Calculations on a surface Zr atom (bonded to 6 O, and to N of the adsorbate; 1.4 Å below the adsorbate-free surface's top heavy atom; one of 2 alike) beside intact adsorbed N2H4 on pristine monoclinic ZrO2(-111) (θ = 0.75 nm⁻²) with HSE06 ΔSCF on r2SCAN+rVV10 geometries (remark: its lab check passed, but had no case like this; less sure for a transition metal in a compound) yield a XPS chemical shift of Zr 3d5/2 from the substrate component of 0.04 eV.